Simulation summary

compound  space group  case  method  remark  QTAIM charge of the Ni atom with the defect in the +2 charge state [e]  QTAIM charge of the Ni atom with the defect in the +1 charge state [e]  QTAIM charge of the Ni atom with the defect in the 0 charge state [e]
HfSiO4  I41/amd  Ni on Si's site  r2SCAN  this charge state isn't settled  1.58  1.59  1.55